DFT results

Compound & Space group & System & Functional & net magnetization [μB per atom] \\
\hline
HfMnIrRh & F-43m & - & LAK & 1.25 \\
GdMnRuGe$_{2}$ & I-4m2 & - & mBEEF & 0.85 \\
Pb$_{2}$MnZnO$_{2}$SeS & P3m1 & - & vdW-DF-cx & 0.62 \\
Rh$_{2}$MnIn & P4/mmm & ↑↑↓ & DFT (r2SCAN) & 0.40 \\
Ba$_{4}$ZnCuF$_{12}$ & C2/m & - & DFT (r2SCAN) & 0.06 \\
CuCr$_{4}$AlSe$_{8}$ & F-43m & +1% uniaxial deformation along [110] & DFT-LDA & 0.85 \\
TaCo$_{5}$ & P-62m & - & DFT (r2SCAN) & 1.02 \\
Fe$_{3}$Ni & Immm & - & BLYP & 2.08 \\
Fe$_{5}$PdNi$_{6}$ & Cmmm & -4.5% uniaxial deformation along [100] & vdW-DF2 & 1.35 \\
CoPdPt & Imm2 & - & OFR2 & 0.89 \\
Fe$_{3}$Pd$_{5}$ & Cmmm & moments aligned ferromagnetically & DFT-LDA & 1.33 \\
HfVSeTe$_{3}$ & Pm & - & hybrid DFT (HSE06) & 0.25 \\
MgLa2FeO6 & C2/m & at 6 GPa & MS-B86bl & 0.20 \\
NiRuBi$_{2}$O$_{6}$ & P4/mmm & - & DFT-LDA & 0.23 \\
MnIrCoAl & P4/nmm & - & r²SCAN+SOC & 1.12 \\
MnAl$_{2}$ & P4/mmm & - & WC & 0.42 \\
HfZrTi$_{2}$V$_{2}$Ru$_{2}$ & P-4m2 & - & HSEsol & 0.00 \\
ScTi2FeO6 & R3 & - & revTPSS & 0.30 \\
CsNiO$_{2}$ & Cmcm & moments aligned ferromagnetically & DFT (r2SCAN) & 0.25 \\
CrWN$_{2}$ & Cm & (001) in-plane biaxial strain of -1.5% & DFT (PBEsol) & 0.00 \\
MgAg$_{2}$MnO$_{4}$ & P2/m & -2.25% biaxial strain in (001), no Poisson relaxation & hybrid DFT (HSE06) & 0.38 \\
Ti$_{3}$Co$_{3}$RuAl & C222$_{1}$ & under +2.25% shear between [100] and [010] & DFT (r2SCAN) & 0.25 \\
Pb$_{2}$CoTeO$_{6}$ & R-3 & - & hybrid DFT (HSE06) & 0.30 \\
CoPd$_{4}$In$_{3}$ & P2/m & +1.6% biaxial strain in (001), no Poisson relaxation & DFT (r2SCAN) & 0.00 \\
FeCoPt$_{2}$ & P4/mmm & with the lattice vectors of MoCoPt$_{2}$ & DFT (r2SCAN) & 1.47 \\
cubic SrMn$_{7}$O$_{12}$ & - & - & DFT (r2SCAN) & 1.35 \\
Fe$_{2}$TeS$_{6}$ & P4$_{2}$/mnm & at 5 gigapascals & rSCAN & 0.45 \\
CrMn$_{2}$I$_{6}$ & C2/m & (001) in-plane biaxial strain of +0.5% & BEEF-vdW & 1.56 \\
ZrV$_{2}$SnSe$_{8}$ & P-3m1 & alternating spin-up and spin-down (0001) planes & rev-vdW-DF2 & 0.00 \\
CaMn$_{2}$Sb$_{2}$ & P-3m1 & with the lattice vectors of CaMn$_{2}$Bi$_{2}$ & DFT (PBEsol) & 1.69 \\
V$_{2}$Cr$_{3}$Ru & R-3m & with the lattice vectors of Ta$_{2}$Cr$_{3}$Ru & r²SCAN+SOC & 0.27 \\
TiNb$_{2}$Pb & P4$_{2}$/mmc & - & AM05 & 0.00 \\